Computed values

NaGeP (space group P6₃mc), neutral P vacancy defect (Vac_P), calculated in a cell of 24 atoms by DFT (r2SCAN) → calculated E_gap (HOMO-LUMO) 0.000 eV
In4GaP2As3 (space group P1), neutral P vacancy (next to 1 Ga and 3 In), 30-atom cell by MS1 → calculated E_gap (HOMO-LUMO) 0.000 eV
Co₈Ge₃Si₅ (space group R3), neutral B interstitial (Bᵢ), calculated in a cell of 64 atoms by hybrid DFT (HSE06) → calculated E_gap (HOMO-LUMO) 0.000 eV
MgZn₂Te₃ (space group P2₁), substitutional Sb impurity at the Mg site (Sb_Mg), sublattice concentration 1/4 by hybrid DFT (HSE06) → calculated E_gap (HOMO-LUMO) 0.000 eV